Computed values

* TaSn in P6_3/mmc: rSCAN density of states within about 0.2 eV of the Fermi level 1.085 states/eV per atom
* TiAl3-type Pd3In, uniaxial strain ε = +1.5% along [100]: LDA density of states within about 0.2 eV of the Fermi level 0.424 states/eV per atom, mean Fermi velocity 6.101 10⁵ m/s